DFT results

We ran r2SCANh on YIn23Al8P32 in P-42m and found that its calculated energy band gap is 2.3 eV.
When a (010)-oriented surface of Mn3FeGe2 in Ibam is calculated with RPBE (remark: on (010), next to Mn), the E_ads(dissociated H2, adjacent fragments, RPBE) is 0.72 eV.
We ran GGA-PBEsol on Nb2C in P-3m1 and found that its volume is 14 Å³/atom.
We ran r²SCAN on TaNiB in Cmcm and found that its volume is 11 Å³/atom.
We ran r²SCAN on LiSr3Pd in P-1 and found that its volume is 36 Å³/atom.
We ran HSE06 on Li4Zr3O8 in C2/m and found that its calculated energy band gap is 4.7 eV.
We ran the study of adsorption in HSE06 (starting from r2SCAN's structures) on a (112)-oriented surface of Sr2ZnMoO6 in I4/m and found that its energy of adsorption of OH from the Heyd–Scuseria–Ernzerhof (HSE06) functional is 0.61 eV.
We ran r²SCAN on Ho8Cu8AuPb7 in Fmm2 and found that its formation energy is -0.5 eV atom⁻¹.
We ran r2SCAN+rVV10 on Y5Ir2Te2 in Cmce and found that its bulk modulus B is 74 GPa.
We ran r2SCAN+rVV10 on a (01-15)-oriented surface of InGe6Se8 in R-3 and found that its surface energy σ is 0.2 J/m2.
When Sr8HgBi5 in I-4 is calculated with LDA, the formation energy is -0.9 eV atom⁻¹.
When CrAl15Sb12As4 in R3m is calculated with HSEsol, the net magnetization is 0.0 μB per atom.